Relaxed structures from a DFT study of Rh(acac)(cod) adsorbed on Rh(111) precovered with 5.7 CO per nm²

They can include metastable forms and reference structures, such as a clean host or a free molecule. Learned potentials proposed many of the starting structures, and made any amorphous part.

A slab (C22H19O11Rh101), relaxed in rev-vdW-DF2 with the first 50 atoms held:
153
Lattice="13.4753 0 0 -6.7377 11.67 0 0 0 27.5" pbc="T T F"
Rh 0 1.556 6
Rh 2.695 1.556 6
Rh 5.39 1.556 6
Rh 8.085 1.556 6
Rh 10.78 1.556 6
Rh -1.347 3.89 6
Rh 1.348 3.89 6
Rh 4.043 3.89 6
Rh 6.738 3.89 6
Rh 9.433 3.89 6
Rh -2.695 6.224 6
Rh 0 6.224 6
Rh 2.695 6.224 6
Rh 5.39 6.224 6
Rh 8.085 6.224 6
Rh -4.043 8.558 6
Rh -1.347 8.558 6
Rh 1.348 8.558 6
Rh 4.043 8.558 6
Rh 6.738 8.558 6
Rh -5.39 10.892 6
Rh -2.695 10.892 6
Rh 0 10.892 6
Rh 2.695 10.892 6
Rh 5.39 10.892 6
Rh 1.348 0.778 8.2
Rh 4.043 0.778 8.2
Rh 6.738 0.778 8.2
Rh 9.433 0.778 8.2
Rh 12.128 0.778 8.2
Rh 0 3.112 8.2
Rh 2.695 3.112 8.2
Rh 5.39 3.112 8.2
Rh 8.085 3.112 8.2
Rh 10.78 3.112 8.2
Rh -1.347 5.446 8.2
Rh 1.348 5.446 8.2
Rh 4.043 5.446 8.2
Rh 6.738 5.446 8.2
Rh 9.433 5.446 8.2
Rh -2.695 7.78 8.2
Rh 0 7.78 8.2
Rh 2.695 7.78 8.2
Rh 5.39 7.78 8.2
Rh 8.085 7.78 8.2
Rh -4.043 10.114 8.2
Rh -1.347 10.114 8.2
Rh 1.348 10.114 8.2
Rh 4.043 10.114 8.2
Rh 6.738 10.114 8.2
Rh 2.699 4.653 10.334
Rh 5.39 4.666 10.349
Rh 8.092 4.674 10.343
Rh 8.089 0.009 10.359
Rh -1.35 2.345 10.358
Rh 1.339 2.33 10.378
Rh 4.035 2.32 10.368
Rh 6.741 2.321 10.361
Rh 9.437 2.334 10.374
Rh -2.691 4.667 10.364
Rh -0.004 4.684 10.377
Rh -4.037 7.004 10.362
Rh -1.342 7.004 10.377
Rh 1.334 7.008 10.365
Rh 4.024 7.006 10.386
Rh 6.733 7.007 10.359
Rh -5.394 9.339 10.357
Rh -2.696 9.337 10.387
Rh 0.003 9.335 10.387
Rh 2.68 9.339 10.376
Rh 5.373 9.338 10.411
Rh -4.044 11.663 10.364
Rh -1.35 11.665 10.363
Rh 4.038 11.666 10.363
Rh 6.735 11.66 10.365
Rh 4.09 3.89 12.495
Rh 6.753 3.925 12.5
Rh 2.718 6.146 12.501
Rh 8.033 6.195 12.509
Rh 2.676 10.881 12.501
Rh -0.036 1.549 12.585
Rh 5.429 1.602 12.615
Rh 10.767 1.55 12.599
Rh -1.352 3.899 12.583
Rh 1.354 3.88 12.584
Rh 9.405 3.923 12.597
Rh -2.682 6.236 12.65
Rh 5.398 6.22 12.571
Rh 4.034 8.523 12.585
Rh 6.724 8.531 12.588
Rh -5.4 10.861 12.569
Rh 0.007 10.862 12.582
Rh 2.702 1.548 12.694
Rh 0.074 6.227 12.665
Rh -4.055 8.524 12.664
Rh -1.373 8.566 12.652
Rh 1.368 8.572 12.692
Rh -2.683 10.936 12.723
Rh 5.372 10.893 12.693
Rh 8.084 1.556 12.751
C 1.253 2.354 13.986
C 10.77 4.646 13.994
C -5.365 9.341 13.997
C -1.273 10.147 14.047
C -2.855 7.649 14.109
C 3.445 0.489 14.223
C 6.657 1.457 14.184
C 9.519 1.683 14.162
O 2.167 5.678 14.451
C 5.414 11.103 14.521
C 0.98 6.368 14.647
O 3.516 8.272 14.638
H 4.895 3.753 14.745
C 1.066 7.833 14.724
H 7.557 6.182 14.8
C 2.222 8.688 14.759
H 2.773 10.766 14.996
O 1.149 2.438 15.169
O 10.727 4.542 15.176
Rh 4.075 6.327 15.188
H 0.178 8.286 15.171
O -5.444 9.43 15.18
O -1.177 10.127 15.232
O 9.624 1.721 15.334
H 7.152 3.984 15.266
O -2.809 7.667 15.291
H 6.12 8.022 15.296
O 3.458 0.508 15.395
O 6.569 1.407 15.357
H -0.036 4.641 15.48
C 2.128 10.01 15.473
H 1.104 10.39 15.538
C 5.082 4.448 15.584
C 0.112 5.706 15.692
O 5.436 11.202 15.67
C 7.056 6.076 15.791
H -0.861 6.202 15.782
C 6.553 4.628 15.933
C 5.95 7.096 15.851
H 3.072 4.071 16.176
C 3.987 4.608 16.453
H 7.844 6.309 16.532
H 2.524 9.876 16.497
H 0.633 5.79 16.665
H 6.733 4.237 16.948
C 5.016 7.154 16.909
H 4.492 8.107 17.056
C 4.048 5.058 17.891
C 5.039 6.213 18.098
H 3.037 5.381 18.188
H 6.059 5.829 18.247
H 4.294 4.195 18.538
H 4.777 6.769 19.01

A slab (C22H19O11Rh101), relaxed in rev-vdW-DF2 with the first 50 atoms held:
153
Lattice="13.4753 0 0 -6.7377 11.67 0 0 0 27.5" pbc="T T F"
Rh 0 1.556 6
Rh 2.695 1.556 6
Rh 5.39 1.556 6
Rh 8.085 1.556 6
Rh 10.78 1.556 6
Rh -1.347 3.89 6
Rh 1.348 3.89 6
Rh 4.043 3.89 6
Rh 6.738 3.89 6
Rh 9.433 3.89 6
Rh -2.695 6.224 6
Rh 0 6.224 6
Rh 2.695 6.224 6
Rh 5.39 6.224 6
Rh 8.085 6.224 6
Rh -4.043 8.558 6
Rh -1.347 8.558 6
Rh 1.348 8.558 6
Rh 4.043 8.558 6
Rh 6.738 8.558 6
Rh -5.39 10.892 6
Rh -2.695 10.892 6
Rh 0 10.892 6
Rh 2.695 10.892 6
Rh 5.39 10.892 6
Rh 1.348 0.778 8.2
Rh 4.043 0.778 8.2
Rh 6.738 0.778 8.2
Rh 9.433 0.778 8.2
Rh 12.128 0.778 8.2
Rh 0 3.112 8.2
Rh 2.695 3.112 8.2
Rh 5.39 3.112 8.2
Rh 8.085 3.112 8.2
Rh 10.78 3.112 8.2
Rh -1.347 5.446 8.2
Rh 1.348 5.446 8.2
Rh 4.043 5.446 8.2
Rh 6.738 5.446 8.2
Rh 9.433 5.446 8.2
Rh -2.695 7.78 8.2
Rh 0 7.78 8.2
Rh 2.695 7.78 8.2
Rh 5.39 7.78 8.2
Rh 8.085 7.78 8.2
Rh -4.043 10.114 8.2
Rh -1.347 10.114 8.2
Rh 1.348 10.114 8.2
Rh 4.043 10.114 8.2
Rh 6.738 10.114 8.2
Rh 6.746 2.327 10.347
Rh 2.69 4.657 10.334
Rh 5.392 4.667 10.345
Rh 8.097 4.672 10.345
Rh 8.093 0.008 10.358
Rh 1.333 2.331 10.37
Rh 4.04 2.323 10.356
Rh 9.435 2.327 10.397
Rh 12.123 2.337 10.379
Rh -2.691 4.665 10.364
Rh -0.009 4.684 10.38
Rh -4.036 7.01 10.372
Rh -1.341 7.003 10.377
Rh 1.332 7.01 10.367
Rh 4.019 7.005 10.379
Rh 6.73 7.006 10.357
Rh -5.387 9.336 10.359
Rh -2.692 9.331 10.387
Rh 0.006 9.334 10.384
Rh 2.679 9.346 10.376
Rh 5.37 9.329 10.388
Rh -4.05 11.661 10.364
Rh -1.353 11.664 10.368
Rh 4.049 11.668 10.388
Rh 6.737 11.664 10.371
Rh 4.086 3.909 12.491
Rh 6.74 3.902 12.495
Rh 2.717 6.146 12.499
Rh 8.031 6.215 12.514
Rh 6.72 8.512 12.509
Rh 2.677 10.9 12.509
Rh -0.001 1.544 12.587
Rh 5.373 1.6 12.594
Rh -1.353 3.911 12.593
Rh 1.345 3.88 12.582
Rh 9.398 3.912 12.577
Rh -2.689 6.246 12.639
Rh 5.397 6.211 12.56
Rh 4.032 8.527 12.569
Rh -5.386 10.842 12.587
Rh 0.01 10.87 12.572
Rh 2.701 1.558 12.654
Rh 8.052 1.562 12.666
Rh 10.786 1.55 12.689
Rh 0.091 6.227 12.684
Rh -4.063 8.542 12.742
Rh -1.353 8.563 12.659
Rh 1.372 8.58 12.7
Rh -2.677 10.937 12.725
Rh 5.397 10.863 12.691
C 1.309 2.306 13.99
C 10.744 4.671 13.979
C -1.252 10.168 14.039
C 4.042 1.04 14.09
C -2.796 7.628 14.121
C -4.701 9.813 14.172
C 7.631 1.446 14.456
C 10.805 1.592 14.525
O 2.247 5.722 14.477
C 5.608 10.701 14.507
O 3.54 8.318 14.622
H 7.654 6.141 14.71
C 1.038 6.378 14.661
C 1.093 7.844 14.737
H 4.877 3.799 14.814
C 2.239 8.713 14.753
H 2.744 10.807 14.965
H 6.282 8.033 15.13
O 1.219 2.389 15.174
H 7.151 3.989 15.209
O 10.675 4.572 15.164
Rh 4.146 6.402 15.193
H 0.201 8.286 15.187
O -1.18 10.168 15.226
O 4.127 1.09 15.269
O -2.712 7.629 15.302
O -4.756 9.895 15.344
H 0.048 4.625 15.466
C 2.142 10.031 15.474
O 7.422 1.38 15.593
C 5.118 4.515 15.617
H 1.109 10.377 15.58
O 10.799 1.602 15.68
C 0.172 5.691 15.692
C 7.153 6.083 15.708
C 6.082 7.142 15.741
O 5.716 10.595 15.653
H -0.812 6.166 15.777
C 6.607 4.657 15.898
H 3.13 4.224 16.317
H 7.955 6.317 16.433
C 4.072 4.745 16.529
H 2.585 9.908 16.479
H 0.681 5.773 16.672
C 5.189 7.284 16.824
H 6.825 4.277 16.91
H 4.707 8.26 16.949
C 4.211 5.256 17.942
C 5.238 6.393 18.052
H 6.253 5.987 18.175
H 3.223 5.618 18.27
H 4.468 4.417 18.616
H 5.032 6.995 18.949

A slab (C22H19O11Rh101), relaxed in rev-vdW-DF2 with the first 50 atoms held:
153
Lattice="13.4753 0 0 -6.7377 11.67 0 0 0 27.5" pbc="T T F"
Rh 0 1.556 6
Rh 2.695 1.556 6
Rh 5.39 1.556 6
Rh 8.085 1.556 6
Rh 10.78 1.556 6
Rh -1.347 3.89 6
Rh 1.348 3.89 6
Rh 4.043 3.89 6
Rh 6.738 3.89 6
Rh 9.433 3.89 6
Rh -2.695 6.224 6
Rh 0 6.224 6
Rh 2.695 6.224 6
Rh 5.39 6.224 6
Rh 8.085 6.224 6
Rh -4.043 8.558 6
Rh -1.347 8.558 6
Rh 1.348 8.558 6
Rh 4.043 8.558 6
Rh 6.738 8.558 6
Rh -5.39 10.892 6
Rh -2.695 10.892 6
Rh 0 10.892 6
Rh 2.695 10.892 6
Rh 5.39 10.892 6
Rh 1.348 0.778 8.2
Rh 4.043 0.778 8.2
Rh 6.738 0.778 8.2
Rh 9.433 0.778 8.2
Rh 12.128 0.778 8.2
Rh 0 3.112 8.2
Rh 2.695 3.112 8.2
Rh 5.39 3.112 8.2
Rh 8.085 3.112 8.2
Rh 10.78 3.112 8.2
Rh -1.347 5.446 8.2
Rh 1.348 5.446 8.2
Rh 4.043 5.446 8.2
Rh 6.738 5.446 8.2
Rh 9.433 5.446 8.2
Rh -2.695 7.78 8.2
Rh 0 7.78 8.2
Rh 2.695 7.78 8.2
Rh 5.39 7.78 8.2
Rh 8.085 7.78 8.2
Rh -4.043 10.114 8.2
Rh -1.347 10.114 8.2
Rh 1.348 10.114 8.2
Rh 4.043 10.114 8.2
Rh 6.738 10.114 8.2
Rh 2.699 4.653 10.334
Rh 5.39 4.666 10.349
Rh 8.092 4.674 10.343
Rh 8.089 0.009 10.359
Rh -1.35 2.345 10.358
Rh 1.339 2.33 10.377
Rh 4.035 2.32 10.368
Rh 6.741 2.321 10.361
Rh 9.437 2.334 10.374
Rh -2.691 4.667 10.364
Rh -0.004 4.684 10.377
Rh -4.036 7.004 10.362
Rh -1.342 7.004 10.377
Rh 1.334 7.008 10.365
Rh 4.024 7.006 10.386
Rh 6.733 7.007 10.359
Rh -5.393 9.339 10.357
Rh -2.696 9.337 10.387
Rh 0.003 9.335 10.387
Rh 2.68 9.339 10.376
Rh 5.373 9.338 10.411
Rh -4.044 11.663 10.364
Rh -1.35 11.665 10.363
Rh 4.038 11.666 10.363
Rh 6.735 11.66 10.365
Rh 4.09 3.89 12.496
Rh 6.753 3.925 12.5
Rh 2.718 6.146 12.501
Rh 8.033 6.195 12.509
Rh 2.676 10.881 12.501
Rh -0.035 1.55 12.585
Rh 5.429 1.602 12.615
Rh 10.768 1.55 12.599
Rh -1.351 3.899 12.583
Rh 1.354 3.88 12.584
Rh 9.405 3.924 12.597
Rh 5.398 6.221 12.57
Rh 4.034 8.523 12.585
Rh 6.725 8.531 12.588
Rh -5.4 10.861 12.569
Rh 0.007 10.862 12.582
Rh 2.703 1.548 12.694
Rh -2.682 6.236 12.651
Rh 0.075 6.227 12.666
Rh -4.055 8.524 12.665
Rh -1.372 8.566 12.65
Rh 1.369 8.572 12.692
Rh -2.683 10.935 12.723
Rh 5.372 10.894 12.693
Rh 8.084 1.557 12.75
C 1.254 2.354 13.986
C 10.772 4.646 13.994
C -5.364 9.344 13.997
C -1.274 10.145 14.047
C -2.863 7.645 14.111
C 3.447 0.49 14.223
C 6.657 1.454 14.183
C 9.519 1.685 14.162
O 2.17 5.68 14.452
C 5.414 11.104 14.521
C 0.982 6.369 14.647
O 3.517 8.275 14.639
H 4.881 3.753 14.749
C 1.068 7.834 14.724
H 7.561 6.175 14.793
C 2.223 8.69 14.759
H 2.774 10.768 14.996
O 1.15 2.439 15.169
O 10.729 4.542 15.177
Rh 4.076 6.33 15.191
H 0.179 8.287 15.171
O -5.443 9.433 15.18
O -1.178 10.123 15.232
O 9.624 1.722 15.333
H 7.142 3.98 15.25
O -2.814 7.664 15.292
H 6.127 8.018 15.285
O 3.461 0.51 15.394
O 6.57 1.402 15.356
H -0.033 4.643 15.48
C 2.128 10.012 15.473
H 1.104 10.392 15.536
C 5.076 4.449 15.585
C 0.115 5.707 15.692
O 5.436 11.205 15.67
C 7.059 6.07 15.784
H -0.859 6.203 15.783
C 5.956 7.094 15.843
C 6.55 4.623 15.924
H 3.068 4.081 16.19
C 3.988 4.615 16.46
H 7.846 6.3 16.525
H 2.522 9.878 16.497
H 0.636 5.791 16.666
H 6.736 4.228 16.936
C 5.027 7.159 16.906
H 4.507 8.113 17.053
C 4.058 5.068 17.897
C 5.055 6.219 18.096
H 3.05 5.395 18.2
H 6.074 5.832 18.238
H 4.306 4.205 18.544
H 4.801 6.778 19.009

A slab (C22H19O11Rh101), relaxed in rev-vdW-DF2 with the first 50 atoms held:
153
Lattice="13.4753 0 0 -6.7377 11.67 0 0 0 27.5" pbc="T T F"
Rh 0 1.556 6
Rh 2.695 1.556 6
Rh 5.39 1.556 6
Rh 8.085 1.556 6
Rh 10.78 1.556 6
Rh -1.347 3.89 6
Rh 1.348 3.89 6
Rh 4.043 3.89 6
Rh 6.738 3.89 6
Rh 9.433 3.89 6
Rh -2.695 6.224 6
Rh 0 6.224 6
Rh 2.695 6.224 6
Rh 5.39 6.224 6
Rh 8.085 6.224 6
Rh -4.043 8.558 6
Rh -1.347 8.558 6
Rh 1.348 8.558 6
Rh 4.043 8.558 6
Rh 6.738 8.558 6
Rh -5.39 10.892 6
Rh -2.695 10.892 6
Rh 0 10.892 6
Rh 2.695 10.892 6
Rh 5.39 10.892 6
Rh 1.348 0.778 8.2
Rh 4.043 0.778 8.2
Rh 6.738 0.778 8.2
Rh 9.433 0.778 8.2
Rh 12.128 0.778 8.2
Rh 0 3.112 8.2
Rh 2.695 3.112 8.2
Rh 5.39 3.112 8.2
Rh 8.085 3.112 8.2
Rh 10.78 3.112 8.2
Rh -1.347 5.446 8.2
Rh 1.348 5.446 8.2
Rh 4.043 5.446 8.2
Rh 6.738 5.446 8.2
Rh 9.433 5.446 8.2
Rh -2.695 7.78 8.2
Rh 0 7.78 8.2
Rh 2.695 7.78 8.2
Rh 5.39 7.78 8.2
Rh 8.085 7.78 8.2
Rh -4.043 10.114 8.2
Rh -1.347 10.114 8.2
Rh 1.348 10.114 8.2
Rh 4.043 10.114 8.2
Rh 6.738 10.114 8.2
Rh 2.692 4.654 10.333
Rh 5.388 4.664 10.347
Rh 0 0.005 10.379
Rh 10.773 0.005 10.358
Rh -1.353 2.345 10.375
Rh 1.339 2.333 10.375
Rh 4.02 2.321 10.355
Rh 6.739 2.323 10.35
Rh 9.44 2.343 10.373
Rh -2.692 4.668 10.374
Rh -0.008 4.689 10.369
Rh 8.095 4.663 10.354
Rh -4.037 7.002 10.361
Rh -1.348 6.996 10.379
Rh 1.333 7.009 10.366
Rh 4.024 6.999 10.382
Rh 6.73 6.994 10.351
Rh -5.391 9.335 10.36
Rh -2.692 9.332 10.366
Rh 0.001 9.33 10.386
Rh 2.683 9.338 10.372
Rh 5.376 9.331 10.393
Rh -4.052 11.667 10.359
Rh -1.352 11.667 10.367
Rh 1.35 11.666 10.36
Rh 4.085 3.869 12.503
Rh 6.732 3.919 12.494
Rh 2.719 6.155 12.497
Rh 8.033 6.206 12.517
Rh 2.707 10.869 12.5
Rh 8.072 1.541 12.644
Rh 5.396 1.605 12.578
Rh -1.339 3.946 12.583
Rh 1.356 3.894 12.574
Rh 5.392 6.216 12.559
Rh -4.057 8.501 12.605
Rh 4.03 8.522 12.578
Rh 6.74 8.538 12.576
Rh -1.323 8.574 12.572
Rh -5.385 10.845 12.642
Rh 5.392 10.88 12.644
Rh 2.696 1.536 12.668
Rh 10.772 1.527 12.682
Rh -0.034 1.583 12.686
Rh 9.408 3.885 12.667
Rh -2.694 6.238 12.7
Rh 0.076 6.251 12.675
Rh 1.382 8.599 12.689
Rh -2.709 10.881 12.656
Rh -0.015 10.911 12.694
C 1.311 2.427 14.019
C -2.611 4.683 14.039
C -1.399 10.03 14.049
C 6.733 10.028 14.028
C 6.677 0.912 14.05
C 9.352 2.167 14.089
C -3.998 11.523 14.091
C 12.112 1.107 14.16
C -3.385 7.47 14.161
O 2.182 5.741 14.458
O 3.596 8.278 14.64
C 1.01 6.457 14.654
C 1.137 7.921 14.732
H 4.542 3.622 14.785
H 7.585 5.688 14.75
C 2.321 8.733 14.768
H 2.935 10.809 14.947
O 6.57 0.958 15.231
O 1.373 2.566 15.197
H 6.831 3.58 15.159
O -2.602 4.58 15.22
Rh 4.093 6.295 15.192
H 6.395 7.691 15.175
H 0.265 8.401 15.183
O -1.382 9.922 15.232
O 6.69 9.985 15.212
O 12.11 1.009 15.331
O 9.318 2.209 15.269
O -3.43 7.522 15.335
O -4.027 11.556 15.269
C 2.272 10.077 15.448
H -0.022 4.76 15.528
H 1.257 10.482 15.52
C 4.867 4.315 15.588
C 7.053 5.656 15.729
C 0.135 5.828 15.713
H -0.836 6.333 15.785
C 6.101 6.823 15.769
C 6.36 4.287 15.863
H 2.864 4.223 16.294
C 3.854 4.641 16.51
H 7.85 5.784 16.485
H 2.683 9.957 16.468
H 0.651 5.936 16.687
C 5.218 7.05 16.842
H 6.534 3.849 16.861
H 4.84 8.071 16.969
C 4.044 5.111 17.93
C 5.172 6.145 18.06
H 6.143 5.643 18.18
H 3.094 5.556 18.267
H 4.222 4.239 18.587
H 5.018 6.753 18.963

A slab (C22H19O11Rh101, net moment 0.5 μB), relaxed in rev-vdW-DF2 with the first 50 atoms held:
153
Lattice="13.4753 0 0 -6.7377 11.67 0 0 0 27.5" pbc="T T F"
Rh 0 1.556 6
Rh 2.695 1.556 6
Rh 5.39 1.556 6
Rh 8.085 1.556 6
Rh 10.78 1.556 6
Rh -1.347 3.89 6
Rh 1.348 3.89 6
Rh 4.043 3.89 6
Rh 6.738 3.89 6
Rh 9.433 3.89 6
Rh -2.695 6.224 6
Rh 0 6.224 6
Rh 2.695 6.224 6
Rh 5.39 6.224 6
Rh 8.085 6.224 6
Rh -4.043 8.558 6
Rh -1.347 8.558 6
Rh 1.348 8.558 6
Rh 4.043 8.558 6
Rh 6.738 8.558 6
Rh -5.39 10.892 6
Rh -2.695 10.892 6
Rh 0 10.892 6
Rh 2.695 10.892 6
Rh 5.39 10.892 6
Rh 1.348 0.778 8.2
Rh 4.043 0.778 8.2
Rh 6.738 0.778 8.2
Rh 9.433 0.778 8.2
Rh 12.128 0.778 8.2
Rh 0 3.112 8.2
Rh 2.695 3.112 8.2
Rh 5.39 3.112 8.2
Rh 8.085 3.112 8.2
Rh 10.78 3.112 8.2
Rh -1.347 5.446 8.2
Rh 1.348 5.446 8.2
Rh 4.043 5.446 8.2
Rh 6.738 5.446 8.2
Rh 9.433 5.446 8.2
Rh -2.695 7.78 8.2
Rh 0 7.78 8.2
Rh 2.695 7.78 8.2
Rh 5.39 7.78 8.2
Rh 8.085 7.78 8.2
Rh -4.043 10.114 8.2
Rh -1.347 10.114 8.2
Rh 1.348 10.114 8.2
Rh 4.043 10.114 8.2
Rh 6.738 10.114 8.2
Rh -1.349 2.337 10.349
Rh 2.69 0 10.355
Rh 5.39 0.001 10.36
Rh 8.084 0.001 10.352
Rh 10.782 0.005 10.363
Rh 1.345 2.336 10.365
Rh 4.041 2.34 10.356
Rh 6.738 2.34 10.365
Rh 9.433 2.337 10.353
Rh -2.696 4.67 10.361
Rh -0.001 4.668 10.352
Rh 2.695 4.67 10.368
Rh 5.384 4.675 10.368
Rh 8.083 4.673 10.352
Rh -1.349 7 10.357
Rh 1.345 6.997 10.364
Rh 4.045 7.008 10.367
Rh 6.74 7 10.369
Rh 9.429 7.002 10.354
Rh -2.7 9.332 10.366
Rh -0.002 9.336 10.353
Rh 2.705 9.331 10.355
Rh 5.385 9.331 10.365
Rh 8.077 9.337 10.368
Rh 6.737 11.668 10.367
Rh 4.013 8.575 12.501
Rh 0.022 10.881 12.508
Rh 2.72 1.541 12.59
Rh 5.363 1.545 12.6
Rh 8.092 1.548 12.588
Rh -0.018 1.577 12.582
Rh 10.777 1.553 12.584
Rh -1.346 3.89 12.597
Rh 1.32 3.889 12.592
Rh 4.04 3.91 12.584
Rh 6.755 3.889 12.583
Rh 9.416 3.89 12.578
Rh -2.702 6.237 12.584
Rh 0.004 6.231 12.59
Rh 8.071 6.234 12.587
Rh -4.03 8.546 12.588
Rh -1.338 8.559 12.594
Rh 1.343 8.591 12.594
Rh -5.409 10.885 12.582
Rh -2.698 10.926 12.596
Rh 2.669 10.884 12.599
Rh 2.701 6.225 12.675
Rh 5.374 6.234 12.684
Rh 6.722 8.567 12.673
Rh 5.388 10.888 12.671
C 1.328 2.33 13.947
C 10.764 4.67 13.946
C 10.756 0.017 14.011
C 6.775 2.349 13.956
C 1.335 7.033 14.004
C -2.69 9.316 13.956
C 4.038 5.387 14.086
C 6.762 6.994 14.062
C 6.775 10.152 14.072
O 1.32 2.308 15.137
O 6.796 2.366 15.143
O 10.737 4.672 15.136
O -2.696 9.313 15.146
O 10.661 0.082 15.19
O 6.876 6.94 15.238
O 1.246 7.108 15.184
O 6.869 10.21 15.248
O 4.026 5.264 15.261
H 4.213 1.06 15.513
H -0.306 4.541 16.24
C 4.406 0.77 16.564
H -1.899 11.433 16.56
H 1.979 4.353 16.911
H 5.118 1.499 16.968
H -0.11 6.05 17.12
H -3.967 10.413 17.09
C -0.125 4.952 17.246
C 3.108 0.832 17.312
C -4.385 11.334 17.493
H -2.208 4.499 17.601
O 2.784 2.011 17.715
C 1.229 4.463 17.701
H 7.737 9.103 17.8
H 6.166 9.943 17.955
C -5.623 11.24 18.142
C -1.274 4.521 18.177
C 7.199 9.899 18.326
H 11.858 2.325 18.36
Rh 1.003 2.501 18.524
O 0.448 0.558 18.633
C -1.027 3.148 18.777
C 1.704 4.466 19.024
H -1.423 5.256 18.982
H 2.786 4.348 19.15
H 7.156 9.665 19.401
H 0.321 5.891 19.858
C -0.434 2.927 20.033
C 0.951 5.061 20.205
H -0.636 1.962 20.511
C 0.106 4.005 20.948
H 1.676 5.5 20.906
H -0.721 4.487 21.502
H 0.733 3.511 21.707
